First-principles data

crystal & space group & case & functional & remark & result \\
\hline
Mo(110) (clean surface) & - & C atom (bonded to 2 H, O and C; one of 3 alike) of intact adsorbed (3-aminopropyl)triethoxysilane, surface concentration Γ = 0.65 nm⁻² & r2SCAN ΔSCF on r2SCAN+rVV10 geometries & its lab check passed, but had no case like this & E$_{B}$(C 1s) (E$_{F}$ = 0, calibrated to one experimental line) 286.64 eV \\
Q³ α-cristobalite SiO$_{2}$(101) surface (4.9 SiOH nm⁻²) & - & band of the O-H stretch of weakly hydrogen-bonded OH bonded to Si (the lower in wavenumber of 2 such; one mode per cell) at the reacting site before the step Zr-O-H* + HfCl4 → Zr-O-HfCl3* + HCl (earlier: ZrCl4 binds at O-H and loses Cl as HCl, then H2O replaces the grafted group's Cl with OH, releasing HCl (three times)), 1.6 nm² per periodic cell & r2SCAN+rVV10 & such values missed their lab check in r2SCAN+rVV10; rough for a hydrogen-bonded group & band position with Morse anharmonic correction 3490 1/cm \\
gas-phase ion-pair formation e⁻ + Hf(OMe)4(thf) → Hf(OMe)4⁻ + THF⁺ + e⁻ & - & thf: tetrahydrofuran & r2SCAN-D4//ωB97X-D3(BJ) & not checked against measurements & thermochemical threshold E$_{th}$(0 K) 10.07 eV \\
gas-phase formation of SiH$_{3}$F and BH$_{2}$F from SiH$_{2}$F$_{2}$ and BH$_{3}$ via ligand exchange & - & - & CCSD(T)//ωB97X-D3(BJ) & not checked against measurements & activation enthalpy at 298 K relative to the separated reactants on the singlet surface 56.6 kJ mol⁻¹ \\
amorphous In-Ga-Zn oxide (In:Ga:Zn = 2:3:1) & - & In atom (bonded to 6 O; 3.27 Å from the defect) at an O vacancy with one H 2.0 Å away (charge -1; as H on metal; the missing O was bonded to 1 In and 2 Ga; the metals nearest to the vacant site are In at 1.5 Å, Ga at 2.0 Å, Ga at 2.6 Å, Zn at 3.3 Å and Ga at 3.4 Å) & r2SCAN meta-GGA & such values missed their lab check, which had only other elements; a learned potential made the glass; it may ionize in a larger cell; metals trap two of the electrons, and in HSE06 such forms are almost never as stable as charge +1 & C_Q (e²qQ/h) of ¹¹⁵In -203 MHz; quadrupolar asymmetry parameter η$_{Q}$ 0.18 \\
the reaction (CH3)3CNH2* → CH3C(CH2)(CH3)NH2* + H* on Ru(0001) precovered with 0.6 cymene per nm² & - & 1.59 nm² cell, cymene: p-cymene & optB88-vdW//rev-vdW-DF2 & the same calculation in rev-vdW-DF2 missed its lab check on clean surfaces' barriers & forward barrier E$_{a}$,fwd, referenced to the adsorbed reactant 0.78 eV \\
ordered Hf$_{0.5}$Zr$_{0.5}$O$_{2}$ & Pc & O self-interstitial adjacent to an O self-interstitial (O$_{\mathrm{i}}$–O$_{\mathrm{i}}$), polar orthorhombic phase, Hf and Zr in alternate (001) planes, charge 0, at a 3-fold site of O, C1 symmetry, atom: one of the defect's two O, with 1 O, 2 Zr and 1 Hf as neighbours & r2SCAN meta-GGA & the structure may be metastable in r2SCAN & Einstein frequency along the stiffest axis (all other atoms fixed) 698 1/cm; Einstein wavenumber along the intermediate principal axis (all other atoms fixed) 550 1/cm; Einstein wavenumber along the softest principal axis (all other atoms fixed) 271 1/cm \\
NO adsorbed on a bare MgO(100) slab & - & molecular adsorption, coverage 0.71 nm⁻² & r2SCAN+rVV10 & - & energy cost of deforming the surface to its adsorbed geometry 0.03 eV; energy cost of distorting the adsorbate from its free geometry to its adsorbed geometry 0.01 eV; E$_{int}$ between the deformed adsorbate and surface -0.40 eV; adsorption energy contribution from nonlocal vdW correlation -0.10 eV; change in zero-point vibrational energy on adsorption 0.03 eV; ω$_{max}$ of the adsorbate (harmonic) 1838 1/cm \\